Task: estimate the DD-PBE0 result for Cd$_{2}$Zn$_{3}$S$_{2}$Se$_{3}$ (space group Imm2) (-2.25% [010] uniaxial strain).
Answer: computed smallest direct gap 2.085 eV

Task: estimate the PET-OMAD-S (machine-learned potential) result for BeCd$_{2}$Se$_{3}$ (space group P3m1).
Answer: elastic constant C44 17.65 GPa, Poisson's ratio (Hill average) 0.347, longitudinal speed of sound in a polycrystal 3.886 km/s, transverse speed of sound in a polycrystal 1.883 km/s and elastic Debye temperature 217.8 K

Q: What does HSE06 give for Co$_{2}$AlSi (space group Fm$\bar{3}$m) (+1.6% (110) biaxial strain)?
A: The computed band gap is 0.0 eV.

Q: What does r²SCAN+D3(BJ) give for In$_{2}$Sb$_{2}$S$_{3}$Se$_{3}$ (space group R3m) (+2% (0001) biaxial strain)?
A: The lattice constant a is 4.013 Å, the lattice constant c is 54.41 Å, the density is 5.293 g/cm³, the mean distance to the nearest neighbour is 2.701 Å, the shortest distance from Sb to its first shell of neighbours is 2.670 Å and the longest distance from Sb to its first shell of neighbours is 2.993 Å.